Calculated properties

* (112̄0) Cd₂Hg₂SSe₃ surface (No. 156), t_film = 8.6 Å: PBEsol VBM depth below vacuum 5.69 eV
* La₄InGa₃ (No. 166): PET-MAD-S 1.6 (machine-learned potential) C44 9.88 GPa, Poisson's ratio (Voigt–Reuss–Hill average) 0.394, v_L (polycrystal) 3.076 km s⁻¹, polycrystalline transverse sound velocity 1.289 km s⁻¹, Θ_D (elastic) 143.6 K
* Ba5Sr4Ca4 (P-1), Y substituting for Sr, 1 in 8: vdW-DF2 density of electronic states g(E) within roughly 0.4 eV on either side of the Fermi level 1.298 states/eV per atom
* ScHf2NiCu2Al3 (Amm2): PBEsol (remark: without LO-TO splitting) highest-frequency Γ mode without LO–TO splitting 366 1/cm